DFT results

## amorphous-phase InGaZnO4, O atom (neighbours Ga at 1.83 Å (which has 4 O), Zn at 1.94 Å (5 O), Zn at 2.05 Å (6 O), In at 2.61 Å (6 O)), defect-free, quenched sample 7, 1 eV broadening, energy scale calibrated to ZnO's measured peak
r²SCAN with a full core hole results
remark: such values missed their lab check; a learned potential made the glass
onset of the O K-edge absorption (where the cross-section reaches 0.25 Mb): 531.89 eV
centroid of the O K-edge absorption (over 528 to 548 eV): 538.64 eV
peak energy of the O K-edge absorption (1st of 4 peaks): 535.3 eV
peak energy of the O K-edge absorption (2nd of 4 peaks): 536.7 eV
peak energy of the O K-edge absorption (3rd of 4 peaks): 538.6 eV
peak energy of the O K-edge absorption (4th of 4 peaks): 545.7 eV